| crystal | symmetry | case | functional | remark | result | experiment |
|---|---|---|---|---|---|---|
| Al2GeMnNi4 | #166 | - | DFT (r2SCAN) | - | ρ_calc 7.24 g/cm3; energy above the lowest-energy combination of other phases 59 meV atom⁻¹; E_coh per atom 4.55 eV atom⁻¹; density of states at the Fermi level 0.46 per eV per atom | - |
| CsYAgTe3 | Cmcm | (130) surface | r²SCAN+rVV10 | - | work function φ 4.9 eV | - |
| DyMoO3 | #62 | temperature: 300 | Boltzmann equation in r²SCAN+U | without scattering by spins | κl,avg at T = 300 K from r²SCAN+U 1.73 W/m-K; lattice thermal conductivity along the least conductive direction at 300 K (BTE, r2SCAN+U) 1.45 W/m-K; lattice thermal conductivity anisotropy κ_max/κ_min at 300 K (r2SCAN+U, BTE) 1.31 | - |
| Br2NiPtS2 | #164 | - | r²SCAN+rVV10 | - | calculated energy band gap 1.0 eV | - |
| BeNO2P | #8 | - | DFT (r2SCAN) | - | formation energy -2.0 eV atom⁻¹ | - |
| LiBe2AlGe4S8Cl8 | C2 | - | DFT (r2SCAN) | - | incompressibility 10 GPa | - |
| zinc-blende aluminium antimonide | - | - | hybrid DFT (HSE06) | - | calculated energy band gap 1.8 eV | band gap = 1.65 eV (indirect) |
| Ge3Se2Te | #156 | - | r²SCAN+rVV10 | - | volume 24 Å^3/atom | - |
| ordered Ga0.5Al0.5Sb(100) surface | #115 | - | DFT (r2SCAN) | - | surface energy per unit area 0.6 J m⁻² | - |
| Mg2InB2 | R-3m | - | DFT (r2SCAN) | - | formation energy -0.1 eV atom⁻¹ | - |
| BaLi2S4Si | #121 | - | DFT (PBEsol) | - | incompressibility 45 GPa | - |
| Sc2Mg12N3 | R-3m | - | DFT (PBEsol) | - | electrical resistivity at 300 K 10 micro-ohm cm | - |
| InCrS3 | R-3 | temperature: 300, mass of: In, mass: 52.0 | Boltzmann equation in r²SCAN, with In's mass set to 52 | without scattering by spins | b-axis lattice thermal conductivity at 300 K (BTE, r2SCAN) with the atomic mass of one element changed 6.35 W/m-K; κph ∥ c (300 K, phonon BTE, DFT-r2SCAN, modified mass for one element) 6.26 W/m-K | - |
| TlMg2SbO6 | R3 | - | r²SCAN+rVV10 | - | volume 11 Å^3/atom | - |
| GeLu5Pb3 | #12 | - | DFT (r2SCAN) | - | volume 26 Å^3/atom | - |
| O3TiV | #161 | start: r²SCAN | spin-polarised G0W0 from r²SCAN | - | E(lowest empty d) − E_CBM (G0W0, r2SCAN starting point) 0.00 eV | - |
| AsGaSeSi | #164 | - | DD-r²SCANH with spin-orbit coupling | - | calculated energy band gap 1.4 eV | - |
| Ba2HgO6Te | #225 | - | DFT (r2SCAN) | - | formation energy -1.9 eV atom⁻¹ | - |
| ordered HgAs1.5P0.5 | #5 | - | perturbation theory (r²SCAN) | - | ε∞ (AMSET input) 14.2 | - |
| tungsten silicide | #21 | temperature: 600, bands: hse06, doping: 20 | Boltzmann transport at a constant relaxation time (r²SCAN's bands fitted to HSE06's, with spin-orbit coupling) | - | n-type Seebeck coefficient S (CRTA, n = 10²⁰ cm⁻³, T = 600 K) -81 uV/K; n-type conductivity mass at 600 K and a doping level of 10²⁰ cm⁻³ 0.31 m_e; Nv*K* for electrons (n = 10²⁰ cm⁻³, T = 600 K) 3.2; Seebeck coefficient at 600 K and a hole concentration of 10²⁰ cm⁻³ in the constant relaxation time approximation 0.0 uV/K; hole m*_cond at p = 10²⁰ cm⁻³ and 600 K 0.57 m_e; Nv*K* for holes (p = 10²⁰ cm⁻³, T = 600 K) 1.1 | - |
| Cu2GeHgS3Se | #8 | - | BSE on r²SCAN | - | S K-edge XLD 0.46 Mb; energy of the first S K-edge peak below the conduction band minimum (BSE) -0.7 eV | - |
| B4CoMn3 | #44 | - | DFT (r2SCAN) | - | largest atomic magnetic moment 2.43 μ_B; Js 1.29 T; magnitude of the spin polarisation of the Fermi-level density of states 36 %; energy of the lowest non-ferromagnetic order relative to the ferromagnetic state 9 meV per magnetic atom | - |
| Mg2Nb11Sb3 | #25 | - | r²SCAN+rVV10 | - | incompressibility 157 GPa | - |
| Ge2N7NbTh2(201) surface | #113 | - | DFT (r2SCAN) | - | surface energy per unit area 1.4 J m⁻² | - |